DFT results

MgO, Ti–H defect pair (Ti_Mg–H_i), charge 0, spin 1/2, about Cs symmetry, nucleus: O with 5 Mg at 2.11 to 2.12 Å and 1 Ti at 2.18 Å, 2.18 Å from the atom with the most spin by r2SCAN on HSE06 geometries (remark: in a test radical the isotropic part was over 25% off the all-electron value) → isotropic hyperfine parameter a for ¹⁷O -1.43 MHz, anisotropic ¹⁷O hyperfine coupling constant b (A∥ = a + 2b) -2.40 MHz
bixbyite In2O3 (Ia-3), Cd on In's site, charge 0, spin 1/2, on the In site with 6 O at a mean 2.19 Å, about C2 symmetry, nucleus: O with 3 In at 2.15 to 2.20 Å and 1 Cd at 2.25 Å, 2.82 Å from the atom with the most spin, mean of 2 alike by r2SCAN on HSE06 geometries (remark: in a test radical the isotropic part was over 25% off the all-electron value) → isotropic hyperfine parameter a for ¹⁷O -23.7 MHz, anisotropic ¹⁷O hyperfine coupling constant b (A∥ = a + 2b) -24.9 MHz
beta-Ga2O3 (C2/m), Ca on Ga's site next to Hf on Ga's site, charge +1, spin 1/2, on the Ga site with 6 O at a mean 2.00 Å and the Ga site with 6 O at a mean 2.00 Å, about C1 symmetry, nucleus: O with 3 Ga at 1.86 to 1.95 Å, 2.75 Å from the atom with the most spin by r2SCAN on HSE06 geometries (remark: in a test radical the isotropic part was over 25% off the all-electron value) → isotropic hyperfine parameter a for ¹⁷O -10.4 MHz, anisotropic ¹⁷O hyperfine coupling constant b (A∥ = a + 2b) -10.7 MHz
alpha-quartz SiO2 (No. 154), S–Sn defect pair (S_O–Sn_Si), charge +1, spin 1/2, about C1 symmetry, nucleus: O with 2 Si at 1.62 Å, 3.3 Å from the atom with the most spin by HSE06 → isotropic hyperfine parameter a for ¹⁷O -6.07 MHz, anisotropic ¹⁷O hyperfine coupling constant b (A∥ = a + 2b) -2.09 MHz, ¹⁷O quadrupolar coupling constant CQ -5.20 MHz, EFG asymmetry (Vxx − Vyy)/Vzz 0.39, net spin within the atom's Voronoi cell 0.015 electrons, site-projected net spin of s character (PAW sphere) 0.001 electrons
monoclinic ZrO2, Au atom occupying a Zr lattice site, charge 0, spin 1/2, about C1 symmetry, nucleus: O with 3 Zr at 2.08 to 2.18 Å, 2.71 Å from the atom with the most spin by PBEsol on HSE06 geometries (remark: this charge is never the stable one) → isotropic hyperfine parameter a for ¹⁷O -1.48 MHz, anisotropic ¹⁷O hyperfine coupling constant b (A∥ = a + 2b) -4.95 MHz, ¹⁷O quadrupolar coupling constant CQ 0.93 MHz, net spin within the atom's Voronoi cell 0.030 electrons
rutile GeO2 (No. 136), Si–vacancy defect pair (Si_Ge–V_Ge), charge -2, spin 1, about C1 symmetry, nucleus: O with 3 Ge at 1.86 to 1.93 Å, 2.56 Å from the atom with the most spin by r2SCAN on HSE06 geometries (remark: in a test radical the isotropic part was over 25% off the all-electron value) → isotropic hyperfine parameter a for ¹⁷O -2.56 MHz, anisotropic ¹⁷O hyperfine coupling constant b (A∥ = a + 2b) -2.70 MHz
HfZrO4 (Pc), Ga on Hf's site next to Y on Hf's site, polar orthorhombic phase, Hf and Zr in alternate (001) planes, charge -1, spin 1/2, about C1 symmetry, nucleus: O with 1 Hf at 2.05 Å, 1 Ga at 2.10 Å, 1 Zr at 2.19 Å and 1 O at 2.33 Å, 2.33 Å from the atom with the most spin by r2SCAN on HSE06 geometries (remark: a lower, rearranged state exists; in a test radical the isotropic part was over 25% off the all-electron value) → isotropic hyperfine parameter a for ¹⁷O -63.3 MHz, anisotropic ¹⁷O hyperfine coupling constant b (A∥ = a + 2b) -48.9 MHz
polar orthorhombic HfO2 (No. 29), La–Ta defect pair (La_Hf–Ta_Hf), charge -3, spin 1/2, about C1 symmetry, nucleus: O with 4 Hf at 2.13 to 2.26 Å, 3.67 Å from the atom with the most spin by DD-PBE0 on HSE06 geometries (remark: the electron may be partly the host's own) → isotropic hyperfine parameter a for ¹⁷O -4.74 MHz, anisotropic ¹⁷O hyperfine coupling constant b (A∥ = a + 2b) -1.39 MHz, ¹⁷O quadrupolar coupling constant CQ -1.66 MHz, net spin within the atom's Voronoi cell 0.020 electrons
α-Al2O3, Pt atom occupying an Al lattice site, charge +2, spin 1/2, about C1 symmetry, nucleus: O with 3 Al at 1.89 to 2.18 Å and 1 Pt at 1.90 Å, 1.9 Å from the atom with the most spin by r2SCAN on HSE06 geometries (remark: in a test radical the isotropic part was over 25% off the all-electron value) → isotropic hyperfine parameter a for ¹⁷O -36.9 MHz, anisotropic ¹⁷O hyperfine coupling constant b (A∥ = a + 2b) -45.1 MHz
rutile SnO2 (P42/mnm), Y on Sn's site, charge +1, spin 1, about C2v symmetry, nucleus: O with 2 Sn at 2.16 Å and 1 Y at 2.40 Å, with the most spin, mean of 2 alike by DD-PBE0 on HSE06 geometries → isotropic hyperfine parameter a for ¹⁷O -25.1 MHz, anisotropic ¹⁷O hyperfine coupling constant b (A∥ = a + 2b) -65.3 MHz, ¹⁷O quadrupolar coupling constant CQ -14.0 MHz, net spin within the atom's Voronoi cell 0.892 electrons
tetragonal SrTiO3 (I4/mcm), Na on Sr's site next to Na on Sr's site, charge -1, spin 1/2, about C1 symmetry, nucleus: O with 2 Ti at 1.90 to 1.98 Å and 2 Sr at 2.69 to 2.73 Å, 2.72 Å from the atom with the most spin, mean of 2 alike by DD-PBE0 on HSE06 geometries (remark: this charge is never the stable one; some of the distortion may be the host's own) → isotropic hyperfine parameter a for ¹⁷O -7.34 MHz, anisotropic ¹⁷O hyperfine coupling constant b (A∥ = a + 2b) -10.1 MHz, net spin within the atom's Voronoi cell 0.059 electrons
cubic Y2O3, H–O defect pair (H_i–O_i), charge 0, spin 1/2, about C1 symmetry, nucleus: O with 1 O at 2.23 Å and 4 Y at 2.25 to 2.35 Å, 2.23 Å from the atom with the most spin by DD-PBE0 on HSE06 geometries (remark: this charge is never the stable one) → isotropic hyperfine parameter a for ¹⁷O -67.7 MHz, anisotropic ¹⁷O hyperfine coupling constant b (A∥ = a + 2b) -52.6 MHz, ¹⁷O quadrupolar coupling constant CQ -4.98 MHz, net spin within the atom's Voronoi cell 0.323 electrons
ZnO, N–Na defect pair (N_O–Na_Zn), charge -1, spin 1/2, about C3v symmetry, nucleus: O with 3 Zn at 1.91 to 1.92 Å and 1 Na at 2.17 Å, 3.6 Å from the atom with the most spin, mean of 3 alike by PBEsol on HSE06 geometries → isotropic hyperfine parameter a for ¹⁷O -0.26 MHz, anisotropic ¹⁷O hyperfine coupling constant b (A∥ = a + 2b) -1.34 MHz, ¹⁷O quadrupolar coupling constant CQ 3.92 MHz, net spin within the atom's Voronoi cell 0.007 electrons
hexagonal La2O3 (P-3m1), Zr on La's site next to interstitial O, charge +2, spin 1/2, about C1 symmetry, nucleus: O with 1 O at 1.33 Å, 1 Zr at 2.33 Å and 3 La at 2.57 to 2.97 Å, part of the defect and with the most spin by PBEsol on HSE06 geometries → isotropic hyperfine parameter a for ¹⁷O -22.1 MHz, anisotropic ¹⁷O hyperfine coupling constant b (A∥ = a + 2b) -68.2 MHz, net spin within the atom's Voronoi cell 0.381 electrons
β-Si3N4 (P63/m), O on N's site next to Si on N's site, charge -1, spin 1/2, on the N site with 3 Si at a mean 1.74 Å and the N site with 3 Si at a mean 1.74 Å, about C1 symmetry, nucleus: O with 2 Si at 1.59 to 1.66 Å, part of the defect, 2.54 Å from the atom with the most spin by r2SCAN on HSE06 geometries (remark: in a test radical the isotropic part was over 25% off the all-electron value) → isotropic hyperfine parameter a for ¹⁷O -59.4 MHz, anisotropic ¹⁷O hyperfine coupling constant b (A∥ = a + 2b) -7.93 MHz
rutile (TiO2), Mo atom occupying a Ti lattice site, charge 0, spin 1, about C2h symmetry, nucleus: O with 3 Ti at 1.94 to 1.97 Å, 5.44 Å from the atom with the most spin, mean of 2 alike by PBEsol on HSE06 geometries → isotropic hyperfine parameter a for ¹⁷O -1.10 MHz, anisotropic ¹⁷O hyperfine coupling constant b (A∥ = a + 2b) 0.04 MHz, ¹⁷O quadrupolar coupling constant CQ 0.97 MHz, net spin within the atom's Voronoi cell 0.000 electrons
HfSiO4 (No. 141), Al–Si defect pair (Al_Si–Si_Hf), charge 0, spin 1/2, about C1 symmetry, nucleus: O with 1 Si at 1.78 Å and 1 Al at 1.87 Å, with the most spin by r2SCAN on HSE06 geometries (remark: a lower, rearranged state exists; in a test radical the isotropic part was over 25% off the all-electron value) → isotropic hyperfine parameter a for ¹⁷O -106 MHz, anisotropic ¹⁷O hyperfine coupling constant b (A∥ = a + 2b) -80.6 MHz
zircon (ZrSiO4), Al–H defect pair (Al_Si–H_i), charge +1, spin 1/2, about C1 symmetry, nucleus: O with 1 Si at 1.64 Å and 2 Zr at 2.19 to 2.32 Å, 2.79 Å from the atom with the most spin by HSE06 → isotropic hyperfine parameter a for ¹⁷O -4.09 MHz, anisotropic ¹⁷O hyperfine coupling constant b (A∥ = a + 2b) -4.20 MHz, ¹⁷O quadrupolar coupling constant CQ -2.33 MHz, EFG asymmetry (Vxx − Vyy)/Vzz 0.32, net spin within the atom's Voronoi cell 0.022 electrons, site-projected net spin of s character (PAW sphere) 0.001 electrons